Computed values

PBE predicts that Pb3C2Ge in P3m1 has a lattice constant a of 3.982 Å, a lattice constant c of 10.34 Å, a density of 8.405 g/cm³, a mean distance to the nearest neighbour of 2.398 Å and a shortest distance between two atoms of 2.295 Å. SCAN gives ordered Hf₀.₅Zr₀.₅Al₃ in #63 a density of states within about 0.4 eV of the Fermi level of 0.281 states/eV per atom. r2SCAN gives the Al₂NP(112̄0) surface in #160 (film 6.9 angstroms in thickness) (remark: doubtful: it includes the strain energy of another functional's geometry) a surface energy of 0.57 J/m². PBEsol gives the (11-20) surface of Ga2AlP2Sb in P3m1 (6.1 Å film) a theoretical band gap of 0.28 eV. PBE gives ferroelectric LiTaO₃ in #161 a shear modulus (Hill average) of 85.57 GPa, a Young's modulus (Hill average) of 208.5 GPa, an elastic constant C11 of 223.8 GPa, an elastic constant C12 of 49.31 GPa, an elastic constant C13 of 77.64 GPa and an elastic constant C33 of 261.1 GPa. In the lab, it shows a shear modulus of 92.02 GPa (trigonal, 298 K, Hill average of measured adiabatic single-crystal elastic constants), a Young's modulus of 200 GPa (approximate value), a C11 of 229.8 GPa (single crystal), a C12 of 47 GPa (single crystal, 298 K), a C13 of 80 GPa (trigonal, single crystal, 293 K, ultrasonic) and a C33 of 271 GPa (single crystal). PBE gives a neutral Mg vacancy (site 3 of 3) in Mg3CdF8 in Pmmm (36-atom cell, from the pure elements) (remark: doubtful: it includes the strain energy of another functional's geometry) a defect formation energy of 12.51 eV. PBEsol gives the ordered Sn₀.₅Si₀.₅O₂(110) surface in #20 (film 10.2 angstroms in thickness) a theoretical smallest direct gap of 2.710 eV. PBEsol predicts that lithium tantalum niobium oxide (Li₂TaNbO₆) in #146 has a volume of 10.6 Å³ per atom. SevenNet-l3i5 (machine-learned potential) predicts that intermetallic TiNbRu₄Al₂ in #166 has an elastic constant C44 of 55.83 GPa, a Poisson's ratio (Hill average) of 0.362, a longitudinal speed of sound in a polycrystal of 5.788 km/s, a transverse speed of sound in a polycrystal of 2.693 km/s and an elastic Debye temperature of 369.7 K. MACE-MPA-0+D3(BJ) (machine-learned potential) predicts that cadmium magnesium zinc oxide (CdMgZn₂O₄) in #38 has an energy of formation of -1.73 eV per atom. LDA predicts that the (001) surface of Au2AgSn in Cmcm (9.8 Å film) has a work function of 4.91 eV. PET-OMat-S (machine-learned potential) gives ordered Cs₀.₅Li₀.₅Cl in #129 a shear modulus (Hill average) of 6.40 GPa, a Young's modulus (Hill average) of 17.00 GPa, an elastic constant C11 of 26.62 GPa, an elastic constant C12 of 24.35 GPa, an elastic constant C13 of 5.16 GPa and an elastic constant C33 of 29.33 GPa. PW91 gives the point defect V(Ni)⁰ in cobalt nickel sulfide (CoNi₂S₄) in #141 (28-atom simulation cell) a density of states within about 0.4 eV of the Fermi level of 0.603 states/eV per atom. HSE06 predicts that MgZn₅S₃Te₃ in #6 has a theoretical widest gap near the Fermi level of 1.735 eV and a theoretical gap between filled and empty levels of 1.735 eV. PBEsol gives cesium manganese mercury fluoride (Cs₂MnHgF₆) in #225 (remark: doubtful) a shear modulus (Hill average) of 6.02 GPa, a Young's modulus (Hill average) of 16.32 GPa, an elastic constant C11 of 40.98 GPa, an elastic constant C12 of 7.89 GPa, an elastic constant C44 of 2.56 GPa and a Poisson's ratio (Hill average) of 0.356. PET-OMAD-S (machine-learned potential) gives In2Al3As5 in R3m (remark: without LO-TO splitting) a top optical phonon of 365 cm⁻¹.